Calculated properties

We ran r2SCAN on r2SCAN+rVV10 geometries on an O atom (in H3OSi; bonded to H and Si; accepting an H bond from O, donating an H bond to O) of the adsorbed product of the step O-SiH2I* + H2O → O-SiH2(OH)* + HI (earlier: SiH2I2 binds at O-H and loses I as HI) on SiO₂ (amorphous, 4.1 surface OH per nm²) (adsorbed at a surface density of 0.69 × 10¹⁴ per cm²) (remark: one small patch, and a learned potential made the glass; the surface is metastable, as it has a lower form; the product may have lower forms) and found that its O Bader charge (ground state) is -1.50 e, its O Bader charge (core-hole state, incl. hole charge) is -0.91 e and its increase in the adsorbate's Bader electron population with the core hole (an overestimate of the charge transfer) is 0.16.